First-principles data

Al substituting for one Ni atom at a depth of 4.3 Å in Al-terminated NiAl(100) by rev-vdW-DF2 => height of Al above the clean surface's top atoms -4.18 Å, displacement of Al from the lattice site 0.13 Å, distance from Al to the nearest Ni 2.56 Å, distance from Al to the nearest Al 2.63 Å, Bader charge of Al 0.32 e, largest displacement of a host atom 0.28 Å
diamond cubic silicon, Cᵢ, charge -1, Cs symmetry, local vibrational mode: the 2nd highest of 2 by r2SCAN => isotope shift of the harmonic wavenumber (¹³C in place of ¹²C at the defect's C) -24.9 cm-1, isotope shift of the harmonic wavenumber (³⁰Si in place of ²⁸Si at a Si 1.76 Å from the defect's C) -5.8 cm-1
NiSi(010) (clean surface, Pnma indexing, b = shortest axis), surface Si atom (bonded to 4 Ni and Si, and to Si of the adsorbate; 0.1 Å above the adsorbate-free surface's top heavy atom) beside intact adsorbed SiH2Cl2, surface coverage 0.89 nm⁻² by r2SCAN ΔSCF on r2SCAN+rVV10 geometries (remark: its lab check passed, but had no case like this; the thin slab distorts; the surface is metastable, as it has a lower form; at best metastable, as a reacted form is lower) => core-level Si 2p3/2 binding energy (from the Fermi level, calibrated to one measured line) 99.17 eV, core-level Si 2p3/2 binding-energy shift (relative to the substrate's own line) -0.40 eV, initial-state part of the Si 2p3/2 shift (relative to the substrate's own line) -0.42 eV, final-state (screening) part of the Si 2p3/2 shift (relative to the substrate's own line) 0.02 eV
Rh(EtCp)(chd)/purge/O₂/purge sequence for thermal Rh ALD on Rh(111), doses: 10 Pa for 2 s then 100 Pa for 10 s, with 5 s purges, chd: 1,3-cyclohexadiene by a mean-field microkinetic model on optB88-vdW//rev-vdW-DF2 (worse than guessing on published processes) (remark: this model missed its lab check; the model has no sink for the precursor's carbon, so any that stays limits growth) => lowest temperature of the ALD window (scanned from 50 to 400 °C) 200 °C